## MoWNi6Ga4 intermetallic (I4/mmm)
TM results
remark: doubtful: it includes the strain energy of another functional's geometry
energy of mixing from WNi3Ga2 and MoNi3Ga2 in the P4/mmm structure: -1.490 meV/atom